DFT results

* NbC [Fm3̄m, no. 225], one O atom captured by the Nb monovacancy, 5 Nb adjacent to O, host C shifted off the ideal sites, including the cost of creating the vacancy, O supplied by H₂O with H₂ evolution, pure Nb as reference for the removed atom: PBEsol on rescaled r²SCAN geometries (remark: not checked against measurements; the defect's cell may have distorted, which slightly raises its energy) E_sol (no ZPE) 5.01 eV, zero-point-corrected dissolution energy (zero-point term from r²SCAN) 4.77 eV
* the reaction MoO2(acac)2* → MoO2(CH3C(O)CC(CH3)O)(acac)* + H* on Mo(110) precovered with 1.1 acac per nm², 1.75 nm² cell, acac: acetylacetonate: optB88-vdW//rev-vdW-DF2 (remark: the same calculation in rev-vdW-DF2 missed its lab check on clean surfaces' barriers; the barrier may be far too high, as the path may not begin at the reactant's lowest pose; the search may have missed a lower arrangement of the layer) ETS − E(gas-phase reactant) -5.32 eV
* clean, distorted cubic TaN(100) surface, surface N atom (bonded to 5 Ta, and to Ga of the adsorbate; 0.5 Å below the adsorbate-free surface's top heavy atom) beside intact adsorbed GaMe3, surface coverage 0.65 nm⁻²: r²SCAN+rVV10 (remark: the thin slab distorts; the surface is metastable, as it has a lower form) minimum N–Ta bond length 2.22 Å, length of the longest nitrogen–tantalum bond 2.38 Å, length of the N-Ga bond to the adsorbed species 2.03 Å
* TaSi₂ [P6₂22, no. 180], C40 structure, uniaxial tension along [101̄0], all other stress components relaxed: DFT (r2SCAN) Young's modulus E in the linear elastic regime 356 GPa